Compound, Space group, System, Method, "Nearest-neighbour distance dNN of Nb (neighbour: F), charge -1 [Å]", Displacement of Nb from the lattice site in charge state -1 [Å]
α-aluminium fluoride, No. 167, niobium substitutional on aluminum (Nb(Al)), HSE06 hybrid DFT, 2.12, 0.00